compound  symmetry  system  theory  remark  result
SrPuO4  R-3m  -  HSEsol  -  largest spin moment on one atom 2.425 μB
(110)-oriented CrK3H6 surface  Fm-3m  8.9 Å film  r²SCAN  -  largest spin moment on one atom 2.338 μB
NiLuYbBaO5  Imm2  -  v2-sregTM  4f moments left out  largest spin moment on one atom 1.602 μB
Pd2CeSi2  -  (100) film, about 8 Å thick, with Sr for the outermost Ce  PBEsol  -  largest spin moment on one atom 0.279 μB
(001)-oriented orthorhombic InGdO3 surface  -  8.3 Å film  r²SCAN  -  largest spin moment on one atom 6.928 μB
(100)-oriented Co2Ge3O8 surface  C2/m  9.5 Å film  HISS  -  largest spin moment on one atom 2.681 μB
RhKCsF6  P3m1  -  r²SCAN  -  largest spin moment on one atom 0.749 μB
MgSc2MnO6  R-3  -  HSEsol  -  largest spin moment on one atom 2.737 μB
NpSeO5  P21/m  -  PBEsol+SOC  -  largest spin moment on one atom 0.814 μB; largest orbital moment on one atom, in size 1.171 μB
HgK2Rb2P2  R-3m  S_P defect, 1 in 8  mTASK  -  largest spin moment on one atom 0.071 μB
(0001)-oriented NiPd3 surface  P63/mmc  8.8 Å film  SCAN+rVV10  -  largest spin moment on one atom 1.358 μB
Ga3RuTb  Pm-3m  -  r²SCAN  -  largest spin moment on one atom 6.026 μB
VTa2O6  C2/m  -  LDA  -  largest spin moment on one atom 2.534 μB
(110)-oriented CrNaK2H6 surface  Fm-3m  5.7 Å film  r²SCAN  -  largest spin moment on one atom 3.018 μB
B2 CoSc  -  Ir_Co defect, 1 in 16  PBEsol  -  largest spin moment on one atom 0.292 μB
(11-20)-oriented CoSrGe2 surface  R-3m  4.0 Å film  PBEsol  -  largest spin moment on one atom 0.000 μB
(010)-oriented Bi2FeF8 surface  C2/m  7.3 Å film  r²SCAN+rVV10  -  largest spin moment on one atom 3.537 μB
CaTi2O4-type Al2MgO4  -  C_O defect (next to 3 Al), 6.25% C  r²SCAN  doubtful: two programs disagree under PBEsol  largest spin moment on one atom 1.049 μB
(100)-oriented PbFCl-type CeOCl surface  -  4.0 Å film  MS0  -  largest spin moment on one atom 0.911 μB
Pt2V2SSe7  Pm  -  HSE12  -  largest spin moment on one atom 1.351 μB
FeCaBa2O6  Fm-3m  -  HSE12s  -  largest spin moment on one atom 2.934 μB
Ir2K3O6  R-3  V_Ir^{×} defect (site 1 of 3), 44-atom cell  HSE06  doubtful: differences from other cells or methods may come from unequal k-meshes, smearings or other settings  largest spin moment on one atom 1.146 μB
(110)-oriented Co2ZrY surface  P4/mmm  6.8 Å film  PBEsol  doubtful  largest spin moment on one atom 0.000 μB
MoCs2Cl4I2  I4/mmm  -  r²SCAN+rVV10  -  largest spin moment on one atom 1.496 μB
(110)-oriented VTiO4 surface  Pmma  6.6 Å film  HSE06  -  largest spin moment on one atom 1.489 μB
(11-20)-oriented NiPdF6 surface  R-3  4.9 Å film  r²SCAN+rVV10  -  largest spin moment on one atom 1.706 μB
(110)-oriented Cu2Ni3Co surface  P4mm  5.2 Å film  r²SCAN+rVV10  -  largest spin moment on one atom 2.095 μB
MnTi2Ba3O9  P-3m1  V_Ba^{×} defect (site 1 of 2), 45-atom cell  PBEsol  -  largest spin moment on one atom 2.131 μB
(110)-oriented MoZrO4 surface  I41/amd  5.3 Å film  r²SCAN  -  largest spin moment on one atom 1.431 μB
Sn3Ni2  -  (0001) film, about 11 Å thick, with Co for the outermost Ni  PBEsol  doubtful  largest spin moment on one atom 1.164 μB
quadruple perovskite Mn7BiO12  Cm  -  HSE06  -  largest spin moment on one atom 3.628 μB
CoBaS2O8  C2/m  -  r²SCAN+rVV10  -  largest spin moment on one atom 2.664 μB